compound; case; method; remark; result
thermal ALD of Mo5Si3 on Si-terminated Mo5Si3(110) from MoO2Cl2, then SiH4; doses: 10 Pa for 2 s then 100 Pa for 10 s, with 5 s purges; a mean-field microkinetic model on r2SCAN+rVV10//rev-vdW-DF2 (worse than guessing on published processes); "this model missed its lab check; some by-products' volatility is assumed; saturation is unsure, as dense layers rebuild the surface; no growth of Mo5Si3, with solid SiO2 favoured; that may be false, as this functional puts deposition too far uphill"; "net growth per cycle (GPC) of Mo at 100 °C 0.00 atoms/nm²; net growth per cycle (GPC) of Si at 100 °C 0.00 atoms/nm²; net growth per cycle (GPC) of Mo at 200 °C 0.00 atoms/nm²; net growth per cycle (GPC) of Si at 200 °C 0.00 atoms/nm²; net growth per cycle (GPC) of Mo at 300 °C 0.00 atoms/nm²; net growth per cycle (GPC) of Si at 300 °C 0.00 atoms/nm²"
thermal ALD of MoSi2 on Si-terminated hexagonal MoSi2(10-11) from Mo(N(CH3)2)4, then Si2H6; doses: 10 Pa for 2 s then 100 Pa for 10 s, with 5 s purges; a mean-field microkinetic model on optB88-vdW//rev-vdW-DF2 (worse than guessing on published processes); "this model missed its lab check; growth from the precursor alone may be false; the model has no sink for the precursor's carbon, so any that stays limits growth; saturation is unsure, as dense layers rebuild the surface; unlimited, CVD-like growth from an endless supply of gas, off the film's composition, with solid MoC favoured; not yet steady"; "net growth per cycle (GPC) of Mo at 200 °C 2900 atoms/nm²; net growth per cycle (GPC) of Si at 200 °C 1900 atoms/nm²"
thermal ALD of Mo2N on Mo/N-terminated β-Mo2N(001) from MoCl5, then (CH3)2NNH2; doses: 10 Pa for 2 s then 100 Pa for 10 s, with 5 s purges; a mean-field microkinetic model on optB88-vdW//rev-vdW-DF2 (worse than guessing on published processes); "this model missed its lab check; the model lacks some of a nitride's states, so a lack of growth may be false; no growth of Mo2N, with solid MoCl2 favoured; that may be false, as this functional puts deposition too far uphill"; "net growth per cycle (GPC) of Mo at 100 °C 0.00 atoms/nm²; net growth per cycle (GPC) of N at 100 °C 0.00 atoms/nm²; net growth per cycle (GPC) of Mo at 200 °C 0.00 atoms/nm²; net growth per cycle (GPC) of N at 200 °C 0.00 atoms/nm²; net growth per cycle (GPC) of Mo at 300 °C 0.00 atoms/nm²; net growth per cycle (GPC) of N at 300 °C 0.00 atoms/nm²"
thermal ALD of Mo on Mo(111) from Mo(CO)6, then H2; doses: 10 Pa for 2 s then 100 Pa for 10 s, with 5 s purges; a mean-field microkinetic model on optB88-vdW//rev-vdW-DF2 (worse than guessing on published processes); "this model missed its lab check; the model has no sink for the precursor's carbon, so any that stays limits growth; saturation is unsure, as dense layers rebuild the surface; unlimited, CVD-like growth from an endless supply of gas, with solid C favoured; the precursor alone deposits more if its residues can form a compound"; "net growth per cycle (GPC) of Mo at 100 °C 0.34 atoms/nm²; net growth per cycle (GPC) of Mo at 300 °C 5500 atoms/nm²; net growth per cycle (GPC) of Mo at 400 °C 16000 atoms/nm²"